DFT results

B2 RuGa (Pm-3m), +0.75% biaxial strain in the (001) plane by r2SCAN (remark: doubtful: the result may have an error that comes from the set-up or the analysis; without LO-TO splitting) => ω_max(Γ) 214 cm⁻¹
Li5MnPt6 (Immm) by HSE06 (remark: not the ground state) => net spin moment 0.40 μ_B/atom
Ge3Sn (Fm-3m) by r2SCAN => volume per atom 20.7 A^3/atom
NbNi2Al (P4/mmm) by OFR2 => volume per atom 12.7 A^3/atom